Computed values

K<sub>2</sub>PbBrF<sub>6</sub> (Fm-3m) by GGA-PBEsol -> near-Fermi-level density of states (DOS, window half-width ≈ 0.2 eV) 0.794 states/eV per atom